Computed values

Compound  Symmetry  Case  Functional  Remark  Result
gaseous SiF(NMe2)  -  name: (dimethylamido)fluorosilicon  binary-encounter-Bethe (BEB) theory on Hartree-Fock orbitals with an ωB97M-V threshold  not checked against measurements  total electron-impact ionization cross section at the peak 11.1 Å²; peak position of the electron-impact ionization cross section 79 eV
P_Si substitutional defect at the Σ11 (113) symmetric [11̄0]-tilt grain boundary in fluorite CoSi₂  -  solute coverage of one atom per 0.94 nm²  PBEsol  not checked against measurements  solute binding energy at the most stable site relative to a substitutional site in bulk CoSi₂, negative if bound -0.25 eV
diamond cubic silicon  -  (v_{Si} + C_{Si}) complex, charge +1, C3v symmetry, atom: the defect's C, with 3 Si as neighbours  r2SCAN  -  Einstein frequency along the stiffest axis (all other atoms fixed) 655 cm^-1; middle principal Einstein frequency of the atom with the rest of the lattice held fixed 655 cm^-1; lowest vibrational wavenumber from the single-atom partial Hessian (all other atoms frozen) 360 cm^-1
ZrO₂ (Pca2₁) doped with Sn at 18.8% of the cation sublattice  -  fully relaxed, single Zr₂₆Sn₆O₆₄ SQS  LDA  -  tr(ε^S)/3 (static, relative) 24.6; static dielectric tensor component ε11 at fixed strain, with 1 along the long axis a 20.1; static relative permittivity εr along the b axis at constant strain 25.8; static dielectric constant along the polar c axis at fixed strain 27.8
wet-chemical oxidation by aqueous HO₂⁻ of the Si-Si bond of SiHF-Si on a Si(100)-like edge of a 10-atom Si cage cluster passivated with H  -  stepwise oxidation mechanism, 3 additional explicit waters, etchant concentration 1 mol/L  ωB97M-V/C-PCM//B3LYP-D4  this method missed its lab check; the change with temperature is unreliable  log10 of the Eyring rate constant per bond (s⁻¹) at 80 °C and 1 M etchant 7.5
surface-fluorinated monoclinic ZrO₂(1̄11) (F coverage: 18.0 atoms/nm²)  -  reaction ZrI4* → Zr vacancy + ZrI4(g) at a top Zr atom (originally bonded to already come out onto the surface, 6.4 Å from its site, and has 6 F), 1.33 nm² supercell with the surface rebuilt  ωB97M-V//r2SCAN+rVV10  not checked against measurements; a state may be metastable; includes a rearrangement of the surface; the surface has many rebuilt forms, and lower ones may exist; the surface is metastable, as it has a lower form  energy change on desorption of the etch product 2.27 eV
interstitial B in a stack of a-SiO₂ between Mo(110) electrodes, O-enriched by 1.8 per nm²  -  1.7 Å from the terminating plane of the electrode at interface 1, density per area 8.9×10¹³ cm⁻²  HSE06  one site in one model; includes a wider rearrangement of the stack; another form of the defect shifts it differently; only its sign was checked against measurements  shift in electron barrier height (positive if the EWF increases) -0.28 eV
model Ru native oxide: disordered RuO₂ overlayer on Ru(0001), 3.8 OH per nm²  -  tetrakis(dimethylamido)hafnium adsorbed on a full inhibitor layer of acetic acid (bound by AcOH + OH* → C2H3O2* + H2O; 3.8 per nm²), less one molecule per cell,, 1.57 nm² periodic slab model  transition-state theory on r2SCAN+rVV10  not checked against measurements; a better pose may have been missed; one patch of a glass that a learned potential made; the reference layer relaxed to a lower form; with estimated vibrations  molecular desorption activation energy from the local Arrhenius slope at 250 °C 1.00 eV; log10 of the attempt frequency for molecular desorption in s⁻¹ at 250 °C 19.1; lg(k_des/s⁻¹), molecular desorption, T = 150 °C 7.2; lg(k_des/s⁻¹), molecular desorption, T = 250 °C 9.5; lg(k_des/s⁻¹), molecular desorption, T = 350 °C 11.0
lithium adatom on a free-standing trigonal-prismatic (2H) WS₂ monolayer  -  -  HSE06  a carrier spreads over the cell; such sites, shapes and spins missed their lab check  overall spin moment when the charge is 0 1 μ_B; nearest-neighbour Li–S distance in charge state 0 2.37 Å; Li height above the top atomic layer in charge state 0 1.46 Å; Bader charge of the Li atom in charge state 0 0.90 e
Mg/Hf co-substituted wurtzite AlN with cation-site fractions of 16.7% Mg and 16.7% Hf  -  (0001) film, 0% biaxial strain, one Al₃₂Mg₈Hf₈N₄₈ SQS, single-domain  r2SCAN+rVV10  -  clamped-ion piezoelectric constant e33 -0.45 C/m2; ionic contribution to the piezoelectric coefficient e33 2.81 C/m2; clamped-ion component C33 of the elastic tensor 397 GPa
monoclinic hafnium oxide  -  (Nᵢ + Nᵢ) complex, charge +4, Ci symmetry, local vibrational mode: the 2nd highest of 5, shared by the defect's N and N  PBEsol at r2SCAN's lattice  its lab check passed, but had no case like this  ν_harm 974 cm^-1
amorphous ternary oxide containing indium and gallium in a mole ratio of 3 to 1  -  In atom (bonded to 5 O at 2.07 to 2.24 Å), quenched structure 2, no defects  r2SCAN with semicore states  such values missed their lab check, which had only other elements; a learned potential made the glass  C_Q (e²qQ/h) of ¹¹⁵In 225 MHz
N in place of one Ti atom 0.2 Å below the Si/Ti-terminated Ti5Si3(0001) surface  -  N relaxes off the site  rev-vdW-DF2  -  z(N) − z(top atoms of clean surface) -1.46 Å; N displacement from the ideal lattice site 2.31 Å; distance from the nitrogen atom to its nearest titanium neighbor 2.02 Å; Bader net atomic charge Q(N) -1.60 e; maximum host-atom displacement 0.39 Å
In(OH)F(H₂O)-NHIn(OH)₂(H₂O) in an aqueous medium  -  before any attack on the bond shown by the dash, its lowest tautomer has a proton moved  ωB97M-V/SMD//B3LYP-D4  -  WBI of the In–N bond to the leaving group 0.48; net atomic charge of the indium centre from intrinsic atomic orbitals 1.67 e; IAO charge on the leaving N -1.01 e; highest occupied molecular orbital (HOMO) energy -10.740 eV; ε_LUMO (orbital may be diffuse) -0.100 eV
methylated amorphous SiO2 (a model of SiOCH), with 2.8 Si-CH3 and 1.4 OH per nm²  -  (2,4-dimethylpentadienyl)(ethylcyclopentadienyl)ruthenium adsorbed on a full inhibitor layer of butylphosphonic acid (bound by BuPO3H2 + OH* → PC4H10O3* + H2O; 0.7 per nm²), 1.45 nm² cell  r2SCAN+rVV10  one patch of a glass that a learned potential made; the slab may have a lower form  d(C_mol···H_inh), shortest 2.15 Å; vertical position of the precursor's Ru atom relative to the topmost non-hydrogen atom of the unperturbed layer, positive above 1.0 Å; Q_Bader(adsorbate) 0.03 e
elementary step SiF₂(CH₃)₂* + * → SiF₂CH₃* + CH₃* on W(110)  -  -  harmonic transition-state theory on RPBE//rev-vdW-DF2  the saddle is mainly another motion than the bond's breaking  log10 of the reverse rate constant in s⁻¹ at 300 °C, per site at unit coverages -3.0; log10 of the reactive sticking coefficient at 300 °C -16.6
Σ33 (714)[11-2] symmetric tilt grain boundary in rock-salt TiN  -  -  LAK + Landauer transport  the same calculation in r2SCAN missed its lab check on pure metals' clean boundaries  resistance–area product (RA) 1.19 fΩ m²; mean electron reflection probability 59.6 %; Landauer–Büttiker conductance per unit area 0.5032 ×10¹⁵ S/m²
the gas-phase reaction Zr(NMe2)3(StBu) → Zr(NMe2)3 + StBu  -  -  PBE0-D3(BJ)  -  length of the Zr-S bond to the dissociating ligand before dissociation 2.495 Å; total Mayer-Wiberg bond order to the leaving ligand 0.86; relaxed force constant of the dissociating bond 150 N/m; q_Bader(LG), reactant (LG = leaving group) -0.64 e; vertical bond dissociation energy, electronic energy only 398 kJ mol⁻¹
Si(110), with one H on each top Si atom versus amorphous SiO2 with 4.1 OH per nm²  -  initial uptake of methylsilane with no inhibitor, precursor pressure of 10 Pa  transition-state theory on ωB97M-V//r2SCAN+rVV10 (no better than guessing on published processes)  r2SCAN+rVV10 missed its lab check on sticking probabilities; first steps on ideal surfaces, not a film's selectivity; one patch of a glass that a learned potential made; the slab has a lower form; this approach missed its lab check on selectivity; uptake on H-terminated Si(110) may be too low  log10 of the uptake rate on H-terminated Si(110) over that on SiO2 (400 °C) -9.1; log10 of the uptake rate on H-terminated Si(110) over that on SiO2 (500 °C) -7.7; log10 of the uptake rate on H-terminated Si(110) over that on SiO2 (600 °C) -6.7
elementary step TiI* → Ti* + I* on the Al-terminated (110) surface of γ-phase TiAl  -  -  r2SCAN+rVV10//rev-vdW-DF2  the same calculation in rev-vdW-DF2 missed its lab check; the energy of spin polarization is rev-vdW-DF2's; the slab's lower magnetic state isn't used  activation energy (Ea) relative to the adsorbed reactant state 0.99 eV
wurtzite aluminum nitride  P6₃mc  (v_{N} + B_{Al}) complex, ground-state configuration in each charge state  HSE06  not checked against measurements  relaxation volume in charge state +1 with the Fermi level at the valence band maximum -8.5 Å3; relaxation volume at charge +1, Fermi level at the bottom of the conduction band -1.5 Å3; slope of defect formation energy vs. (001) biaxial tensile strain, charge state +1, Fermi level at VBM 218 meV/%; strain derivative of the defect formation energy for uniaxial stress along [100] (tensile strain positive), charge state +1, EF at the VBM, minimum over defect orientations 37 meV/%; max ∂E_form/∂ε for [100] uniaxial stress, tension positive, maximum taken over orientations, charge state q = +1, εF = VBM 159 meV/%
gaseous SiF3Cl  -  name: chlorotrifluorosilane  PBE0-D3(BJ)//ωB97X-D3(BJ)  this method's mean absolute error is over its lab check's limit  EA_adiab 0.23 eV
Mo(100) surface carrying 2.5 adsorbed chlorine atoms per nm², with no termination before adsorption  -  removal of one surface atom as Mo(g), in-plane supercell area: 0.79 nm2  r2SCAN+rVV10  not checked against measurements; an upper bound; r2SCAN+rVV10's magnetism here may be an artefact  removal energy of the most easily removed site found, with surface species providing any ligands 6.43 eV
CH₃CHC(ads) on Al₃Ta(110) with Al termination  -  -  rev-vdW-DF2  this method missed its lab check  E_f (vs. CH₄(g), H₂(g)) 2.96 eV
regular O site near the interface of a-Al₂O₃ deposited on bixbyite In₂O₃(001)  -  1.2 Å into the amorphous Al2O3 from interface 1, total charge +1, reaction: O-H → H on another O, sought towards the channel's middle  HISS + transition-state theory with a kT/h prefactor  one path at one site in one model; not checked against measurements  log10 of the forward rate constant (s⁻¹) from the ZPE-corrected barrier at 125 °C -3.3; log10 of the forward rate constant (s⁻¹) from the ZPE-corrected barrier at 400 °C 3.5
elementary step CHCHC* + * → CHC* + CH* on Ru(0001)  -  -  optB88-vdW//rev-vdW-DF2  the same calculation in rev-vdW-DF2 missed its lab check  activation energy (Ea) relative to the adsorbed reactant state 0.96 eV
H interstitial in amorphous In-Ga-Zn-O (In:Ga:Zn = 4:1:1)  -  sample #7 (174 atoms), Fermi level at the CBM, relative to ½H₂  r2SCAN  a learned potential made the glass; not checked against measurements; corrected for the glass's own relaxation  ΔEf of the most stable configuration among the sites, q = +1 -1.37 eV
gas-phase ion-pair formation e⁻ + SiF(OMe) → SiF⁺ + OCH3⁻ + e⁻  -  -  PBE0-D3(BJ)//ωB97X-D3(BJ)  not checked against measurements  thermochemical threshold Eth(0 K) 10.88 eV
amorphous SiC:H dielectric whose H atomic fraction is 42% (represented by Si₄₀C₄₄H₆₀)  -  reaction Si-Si + H2 → Si-H + H-Si of one molecule with one Si-Si bond, at one 2.49 Å bond picked for a low product, with the attacked Si bonded to 3 C and 1 Si, and the leaving Si to 1 H, 2 C and 1 Si at angles of 96°, 107° and 119° to the bond  transition-state theory on r2SCAN+rVV10  not checked against measurements; the glass is a bond-switching model; other bonds change too; no tunnelling or back reaction  decadic logarithm of the kinetic prefactor in s⁻¹ with the zero-point vibrational term at 900 °C 12.8
a single Cu adatom on 4H-SiC(0001), with one H on each top Si atom  -  -  transition-state theory on HSE06//r2SCAN+rVV10 with r2SCAN+rVV10's prefactor  the same calculation in r2SCAN+rVV10 missed its lab check on barriers; only a scale, as the barrier is under 3 kT  hopping rate per path in the easiest direction at 25 °C 6.7e+11 s⁻¹; hopping rate per path in the easiest direction at 100 °C 7.8e+11 s⁻¹; hopping rate per path in the easiest direction at 250 °C 9.1e+11 s⁻¹; hopping rate per path in the easiest direction at 400 °C 1e+12 s⁻¹
Ne + Rh system (two neutral atoms in free space)  -  different orbitals for different spins, lowest state found  scalar-relativistic MP2  unlike r2SCAN's  number of unpaired electrons (nα − nβ) at r = 2 Å 1
hafnium silicate  I4₁/amd  (Hᵢ + Hᵢ) complex, charge -2, C2 symmetry, local vibrational mode: the 3rd highest of 4, shared by the defect's H and H  PBEsol at r2SCAN's lattice  -  ν_harm 1296 cm^-1